DFT results

Crystal  Symmetry  Functional  Result
Na2Zn2AsP  P4mm  r2SCANh  average volume per atom 19.4 Å^3/atom
Nb2Os4Si3  #46  DFT (PBE)  crystal density 12.99 g/cc; E_hull (compound itself excluded from the hull) 126 meV per atom; cohesive energy E_c 7.15 eV/atom; density of states at the Fermi energy 0.50 per eV per atom